compound	space group	case	theory	remark	result
alpha-Al$_{2}$O$_{3}$	R-3c, rhombohedral	vacancy–Ga defect pair ($\mathrm{V_{O}}$–$\mathrm{Ga_{Al}}$), total magnetization (μB): 1 for q = -1, 0 for q = -2	HSE06	-	mass-weighted displacement ΔQ between the charge states (-1/-2) 3.44 amu^½ Å; largest displacement of an atom between the charge states (-1/-2) 0.36 Å
amorphous Ga-Zn-O with Ga:Zn = 1:5	-	O atom (bonded to 1 Ga and 3 Zn; 2.81 Å from the defect) at an O vacancy holding one H (charge +1; as H on metal; the missing O was bonded to 1 Ga and 2 Zn; nearest metals Ga at 1.7 Å, Zn at 1.9 Å, Zn at 2.1 Å, Ga at 3.2 Å and Zn at 3.2 Å)	HSE06 on r²SCAN geometries	such values missed their lab check; a learned potential made the glass	quadrupole coupling C_Q of ¹⁷O -3.16 MHz
single In atom adsorbed at the B step edge (triangular microfacet) of Ag(111)	-	-	transition-state theory on PBEsol with r²SCAN+rVV10's prefactor	the same calculation in r2SCAN+rVV10 missed its lab check on barriers; the prefactor is assumed, and may be tenfold off	rate per path of descending the step by exchange (25 °C) 1.4e+10 s⁻¹; rate per path of descending the step by exchange (100 °C) 3.2e+10 s⁻¹
an O vacancy with added F near the interface of Al2O3 on cation-terminated In0.5Ga0.5As(001)	-	0.1 Å into the In0.5Ga0.5As from interface 1, the upper cation-terminated (001) face of In0.5Ga0.5As against Al2O3	r2SCAN	one site in one model; shallow levels aren't counted; includes a wider rearrangement of the stack	stable charge across the gap of In0.5Ga0.5As 1 e
AB-type thermal ALD of IrAl on Al/Ir-terminated IrAl(110) (A = IrF$_{6}$, B = Al(CH$_{3}$CH(CH$_{2}$)CH$_{3}$)3)	-	doses: 10 Pa for 2 s then 100 Pa for 10 s, with 5 s purges	a mean-field microkinetic model on RPBE//rev-vdW-DF2 (worse than guessing on published processes)	this model missed its lab check; saturation is unsure, as dense layers rebuild the surface; no growth of IrAl; that may be false, as this functional puts deposition too far uphill	net Al growth per cycle (200 °C) 0.00 atoms/nm²; net Ir growth per cycle (200 °C) 0.00 atoms/nm²; net Al growth per cycle (300 °C) 0.00 atoms/nm²; net Ir growth per cycle (300 °C) 0.00 atoms/nm²; net Al growth per cycle (400 °C) 0.00 atoms/nm²; net Ir growth per cycle (400 °C) 0.00 atoms/nm²
glassy La$_{2}$Si$_{2}$O$_{7}$	-	reaction Si-O + H2 → Si-H + H-O of one molecule with one Si-O bond, reaction at Si in 4-fold O coordination, cleaving a representative 1.61 Å bond to O that is linked to 1 Si and 2 La at 95° and 139° to the cleaved bond	rev-vdW-DF2 on r²SCAN+rVV10 geometries	not checked against measurements; a learned potential made the glass; the search is unsure in glasses with a metal	energy of the molecule beside the bond before it reacts (relative to the free gas and the empty glass) 0.36 eV
rutile TiO$_{2}$	-	Ti-site vanadium, total magnetization (μB): 1 for q = 0, 2 for q = -1	HSE06	depends on the cell's size; the host also self-traps holes; such barriers missed their lab check, and real ones can be far lower	classical capture barrier from the configuration-coordinate curves (hole capture at charge -1) 0.72 eV; Marcus capture barrier (hole capture at charge -1) 0.25 eV
Mo replacing Al at the Σ3 (112) symmetric tilt boundary about [1-10] in Cu3Au-type Al$_{3}$Sc	-	solute swapped for an Al atom 0.4 Å from the plane of the boundary, one per 1.64 nm² of boundary area	r2SCAN	not checked against measurements; the solute relaxes over 1 Å off that site	segregation energy from a substitutional site in bulk Al3Sc (negative if bound) -0.82 eV
dissociation step *CHCCH(CH)O → *CHCHO + *CHC on the (100) facet of Rh	-	-	RPBE//rev-vdW-DF2	not checked against measurements	reaction energy (each species adsorbed separately) -0.93 eV
one O$_{2}$ molecule on suspended graphene with a pore of one removed hexagon (six atoms)	-	at the equilibrium physisorption geometry	HSE06-D3(BJ) on r²SCAN+rVV10 geometries	the molecule can also react with the sheet	net spin moment 2 μB; size of the largest atomic moment that opposes the main one (in its PAW sphere) 0.58 μB; size of the largest atomic moment (in its PAW sphere) 0.86 μB
hydroxylated wurtzite ZnO(0001), with 5.6 bridging OH per nm²	-	surface Zn atom (bonded to 3 O, and to N of the adsorbate; 1.1 Å below the adsorbate-free surface's top heavy atom) beside the adsorbed product of the step O-In(NMe2)2* + H2O → O-In(NMe2)(OH)* + HNMe2 (earlier: In(NMe2)3 monomer binds at O-H and loses NMe2 as HNMe2), coverage 0.92 per nm²	PBEsol ΔSCF on r²SCAN+rVV10 geometries	its lab check passed, but had no case like this; the slab has an unscreened polarization field; the slab's own field lowers the top's lines by roughly 0.2 eV against the substrate's; its calibration, in a metal, may not carry over; the product may have lower forms	core-level Zn 2p3/2 binding energy (from the vacuum level of the adsorbate-free surface, calibrated to one measured line) 1024.27 eV
rutile GeO2	P42/mnm	vacancy of Ge next to interstitial H, charge -3, Cs symmetry, local vibrational mode: the highest of 2, mainly a stretch of O-H	HSE06 at r²SCAN's lattice	-	harmonic wavenumber 3465 cm-1